Simulation summary

| Compound | Space group | Case | Functional | Remark | Result | measured |
|---|---|---|---|---|---|---|
| TiVZn₄ (1 1 0) surface | P4/mmm, tetragonal | 3.8 Å thick layer | PBEsol | - | mean nearest-neighbour (NN) spacing 2.552 angstrom; film thickness (nucleus to nucleus) 2.093 angstrom; shortest interatomic distance 2.403 angstrom | - |
| Zr₃Pd₅ | P4/mmm, tetragonal | neutral Zr vacancy (14-fold site), 32-atom host supercell, Zr-rich regime | MS1 | doubtful: it includes the strain energy of another functional's geometry | ΔEf 3.45 eV | - |
| YRuCu | C2/m, monoclinic | - | r²SCAN+SOC | - | mean density of states in a window of roughly ±0.4 eV centred on EF 0.621 states/eV per atom | - |
| Ba₂CoN₂ | - | film with its surfaces parallel to the (001) planes, slab thickness of about 13 Å, indexed in the ordered cell, N atoms nearest the surface replaced with O | PBEsol | - | mean density of states in a window of roughly ±0.2 eV centred on EF 0.202 states/eV per atom; electron spin polarization in an energy window around EF -71.20 %; largest single-site spin moment (m_max) 1.451 Bohr magnetons | - |
| Zr₂PS₂ | R3̄m, rhombohedral | I on the S site, 1-in-14 replacement | LDA | - | mean density of states in a window of roughly ±0.4 eV centred on EF 0.336 states/eV per atom | - |
| BSi₂P | I4̄2d, tetragonal | - | mBEEF | - | cell volume per atom 15.0 Å^3/atom | - |
| Hg₂SSe | I4̄2d, tetragonal | - | r²SCAN | - | cell volume per atom 27.7 Å^3/atom | - |
| CSi₇ | C2/m, monoclinic | - | vdW-DF-cx | doubtful: it includes the strain energy of another functional's geometry | formation energy 0.89 eV per atom | - |
| L10 CoPt | - | Na on the Co site, 1-in-16 replacement | r²SCAN | doubtful: it includes the strain energy of another functional's geometry | substitutional energy 0.77 eV | - |
| Mg2ZrPt3 | P4/mmm | Sc substituting for Zr, 1 in 4 | LAK | doubtful: it includes the strain energy of another functional's geometry | substitutional energy -0.49 eV | - |
| YSc₂In₃N₆ | Cm, monoclinic | neutral N vacancy (next to 3 In, 2 Sc and 1 Y), 24-atom simulation cell | TPSS | doubtful | total spin moment per cell 0.000 Bohr magnetons; largest single-site spin moment (m_max) 0.000 Bohr magnetons | - |
| Rb₂RhCo₂S₄ (1 1 0) surface | Fmmm, orthorhombic | 9.8 Å thick layer | r²SCAN+rVV10 | - | net magnetic moment μ 0.44 Bohr magnetons per atom | - |
| IrCuAl₂ | Fm3̄m, cubic | Zn on the Al site, 1-in-16 replacement | PBEsol | - | substitutional energy 0.74 eV | - |
| Ga8PAs7 | Cm | - | r²SCAN | - | cell length a 26.12 angstrom; cell length b 3.989 angstrom; cell length c 6.910 angstrom | - |
| hexagonal tungsten silicide | P6₂22, hexagonal | Y on the W site, 1-in-9 replacement | BEEF-vdW | doubtful: it includes the strain energy of another functional's geometry | substitutional energy 0.99 eV | - |
| stannite Cu₂ZnSiTe₄ | - | Se on the Zn site, 1-in-4 replacement | PBEsol | - | calculated largest Eg near the Fermi energy 0.255 eV; calculated gap between the highest occupied and lowest unoccupied levels 0.255 eV | undoped Cu2ZnSiTe4 (stannite, I-42m): band gap 1.47 eV (300 K, direct) |
| SrRhO₆I | P312, trigonal | - | PBEsol | - | bulk modulus K 102 GPa | - |
| TiMo₃ | Fm3̄m, cubic | - | SCAN+rVV10 | doubtful: it includes the strain energy of another functional's geometry | formation energy -0.12 eV per atom | - |
| LaPtSi | Fdd2, orthorhombic | - | r²SCAN | - | mean density of states in a window of roughly ±0.4 eV centred on EF 0.612 states/eV per atom | - |
| Zr₂Cu₂GeSiSb₂ | P4̄m2, tetragonal | neutral Cu on the Zr site, 32-atom simulation cell | r²SCAN+SOC | - | mean density of states in a window of roughly ±0.4 eV centred on EF 0.294 states/eV per atom | - |
| Ti₃Ru | P4/mmm, tetragonal | Mg on the Ti site (14-fold site), 1-in-24 replacement | r²SCAN+SOC | - | substitutional energy 0.65 eV | - |
| Au₇Zn₂Ga₂ | Imm2, orthorhombic | - | HSE06 | doubtful: it includes the strain energy of another functional's geometry | formation energy -0.14 eV per atom | - |
| Cs₂AgAuF₆ | I4/mmm, tetragonal | - | AM05 | - | directional harmonic mean hole mass ⟨1/mh*⟩⁻¹ 1.252 m_e | - |
| Nb₄GaGe (1 0 1) surface | P4/mcc, tetragonal | 8.0 Å thick layer | HSE06 | - | mean density of states in a window of roughly ±0.2 eV centred on EF 0.538 states/eV per atom | - |
| BaNiSb (0 0 1) surface | P2₁3, cubic | 13.6 Å thick layer | vdW-DF3-opt2 | - | mean density of states in a window of roughly ±0.2 eV centred on EF 0.638 states/eV per atom | - |
| Cd₄SSe₃ | C2/m, monoclinic | neutral H interstitial defect, pure-element reservoirs, 32-atom supercell | r²SCAN+D3(BJ)-ATM | doubtful: it includes the strain energy of another functional's geometry | ΔEf 0.72 eV | - |
| BeHg₂ZnSeTe₃ | Pm, monoclinic | - | B1WC | - | calculated electronic band gap 1.11 eV | - |
| Zr2TaSe4STe | Cm | - | HSE06+D3(BJ) | - | calculated electronic band gap 0.00 eV | - |
| Ga₇As₂Sb₅ | Cm, monoclinic | neutral Sb on the Ga site (site 6 of 7), 42-atom simulation cell | r²SCAN | doubtful | total spin moment per cell 0.125 Bohr magnetons; largest single-site spin moment (m_max) 0.024 Bohr magnetons | - |
| La₈Sn₅P | I4̄, tetragonal | Sb on the Sn site (site 1 of 2), 1-in-10 replacement | PET-OMAD-S (machine-learned potential) | - | substitutional energy -0.84 eV | - |
| WMo₃Se₈ | P6̄m2, hexagonal | P on the Se site (site 3 of 4), x_P = 3.12% | r²SCAN+D3(BJ) | - | cell length a 3.303 angstrom; cell length c 25.84 angstrom; ⟨d⟩ from the doped site to its 3 NNs 2.399 angstrom; ΔV/V (per-atom volumes) -0.646 % | - |
| TiRu₆Al₅ | I4/mmm, tetragonal | neutral Al on the Ru site (next to 6 Al and 2 Ti), pure-element reservoirs, 24-atom supercell | PBEsol | - | ΔEf 0.01 eV | - |